We ran DFT-r2SCAN on Sb substituting for Mg in chalcopyrite MgSiAs2 (space group I-42d) (1 in 16) and found that its substitution energy is 3.48 eV. We ran DFT-r2SCAN on a K atom occupying a Sr lattice site in Ba$_{3}$Sr$_{2}$In$_{4}$ (space group P-3m1) (1 of 8 replaced) and found that its substitution energy is 0.91 eV.